Computed values

Within r2SCAN+rVV10, Sb_4 on TiN(111):F, with F in all sites of the next N layer (putative global minimum, unreacted with the surface) (remark: this method missed its lab check; an idealized termination) is found to have an E_b = (E_slab + n E_atom − E_cluster/slab)/n of 2.38 eV and an energy required to break up into separate 2- and 2-atom clusters on the surface of 3.32 eV.